Calculated properties

formula & symmetry & theory & remark & result \\
\hline
R-3m CsICl2(12-32) on I-42d CuInSe2(110) & - & r²SCAN+rVV10 with HSE06 band edges & - & valence band offset ΔE$_v$ (positive if lower in CuInSe$_2$) -2.31 eV; conduction band offset ΔE$_c$ (positive if lower in CuInSe$_2$) 0.157 eV \\
RbSO2F & P21/m & r²SCAN+rVV10 & - & K$_0$ 21 GPa \\
HfSi(001) [Pnma] grown on ZnF$_2$(100) [P4$_2$/mnm] & - & r²SCAN+rVV10 & this method failed a lab check: work of separation & work of interfacial separation 1.41 J/m^2 \\
Bi–CdZnTe$_2$(001) interface & - & r²SCAN with HSE06 band edges & this method failed a lab check: a barrier's change between two contacts on one III–V crystal; this method failed a lab check: a barrier's change between two nitrides or other such compounds on Si or Ge & Φ$_{Bn}$ 0.968 eV; Φ$_{Bp}$ 0.509 eV \\
Cd$_4$TeS$_3$ & P-43m & an estimate of the branch point (r²SCAN) & - & branch-point energy relative to the valence band maximum 1.24 eV \\
P63/mmc Sr(0001) on Fm-3m K2SiF6(111) & - & r²SCAN+rVV10 & - & minimum atom–atom distance between film and substrate 3.29 Å; dipole potential step across the interface 1.50 eV \\
HfIr$_3$(111) [Pm-3m]/Ar(111) [Fm-3m] contact & - & r²SCAN+rVV10 with HSE06 band edges & this method failed a lab check: a barrier's change between two metals on one substrate & Φ$_{Bn}$ 3.89 eV; Φ$_{Bp}$ 6.52 eV \\
MnSi–SiGe(110) interface & - & r²SCAN with HSE06 band edges & - & Φ$_{Bn}$ 0.639 eV; Φ$_{Bp}$ 0.395 eV \\
CoF$_2$(100) [P4$_2$/mnm] grown on CaSnO$_3$(001) [Pnma] & - & r²SCAN+rVV10 & - & work of interfacial separation 2.19 J/m^2; minimum atom–atom distance between film and substrate 1.90 Å; dipole potential step across the interface 1.59 eV \\
GeBi2Te4 on CdPSe3 & - & r²SCAN+rVV10 & - & binding energy E$_b$ 13.2 meV/Å²; d$_{int}$ 3.64 Å; interlayer dipole step 0.0312 eV \\
Zr$_2$InN(0001) [P6$_3$/mmc]/InP(110) [F-43m] contact & - & r²SCAN+rVV10 with HSE06 band edges & this method failed a lab check: a barrier's change between two metals on one substrate & Φ$_{Bn}$ 0.0444 eV; Φ$_{Bp}$ 1.34 eV \\
RbN$_3$(112) [I4/mcm]/CaZrO$_3$(010) [Pnma] heterointerface & - & r²SCAN+rVV10 with HSE06 band edges & - & valence band offset ΔE$_v$ (positive if lower in CaZrO$_3$) -0.0293 eV; conduction band offset ΔE$_c$ (positive if lower in CaZrO$_3$) -0.103 eV \\